W2Si3C5 (space group I-4m2)
functional: r²SCAN
lattice constant a: 3.147 Å
lattice constant c: 23.07 Å
density: 7.443 g/cm³
mean distance to the nearest neighbour: 1.925 Å